According to r²SCAN+U, LiFe(SeO3)2 (I-42d, No. 122) (remark: without LO-TO splitting) has an ω_max(Γ) of 849 cm^-1.
According to r²SCAN and r²SCAN+rVV10, alpha-PbO has an optical dielectric constant of 6.03, an ionic part of the relative permittivity of 9.74, an optical index n of 2.46, a refractive index anisotropy (Δn) of 0.112, a sub-gap reflectivity R of 0.178 and an optical polarizability of 5.93 Å³ per formula unit. When it is measured, the refractive index is 2.61 (litharge, average index, visible) and the size of the birefringence is 0.13 (litharge, at 671 nm, ordinary minus extraordinary index, Li light).
At the r²SCAN+rVV10 level, EuBr2 (P4/n) (at 300 K) shows a cubic-to-harmonic force ratio in percent at classical thermal displacements of 22, a percent of heat-carrying phonon scattering due to four-phonon processes of 11 and a wave-like tunneling share of κ_L in percent of 44.
At the r²SCAN+rVV10 level, BiInSe3 (R3m, No. 160) shows a pressure dependence ∂ν_i/∂P of the highest-frequency vibration of 2.7 cm-1/GPa, a mode Grüneisen parameter γ of the highest optical phonon of 0.43, a min. Grüneisen γ (modes ≥ 50 cm-1) of 0.24 and an incompressibility of 31 GPa.
At the r2SCAN level, Ta3SiC (Cmcm, No. 63) shows a √⟨u_a²⟩ of Ta at 298 K of 0.049 Å, a u_rms(Ta) along b at 298 K of 0.056 Å, an rms displacement of Ta along c at 298 K of 0.051 Å, a √⟨u_a²⟩ of Si at 298 K of 0.056 Å, a u_rms(Si) along b at 298 K of 0.062 Å and an rms displacement of Si along c at 298 K of 0.058 Å.
At the HSE06 with spin–orbit coupling level, electrons in Al5C3N (P63/mmc) shows a Seebeck coefficient at 600 K and a carrier concentration of 1e+21 cm⁻³ of -53 μV K⁻¹.
According to r2SCAN, Y2CuB4O10 (P21/c, No. 14) has a distance between the nearest boron and oxygen atoms of 1.41 Å, a distance between the nearest copper and oxygen atoms of 1.93 Å and a distance between the nearest yttrium and oxygen atoms of 2.21 Å.
At the r2SCAN level, benitoite-type BaTiSi3O9 shows a powder d_eff of 0.69 pm/V, a largest nonlinear optical coefficient d with fundamental and second harmonic polarised in the same direction of 1.00 pm/V and a Miller coefficient of 0.071 pm/V.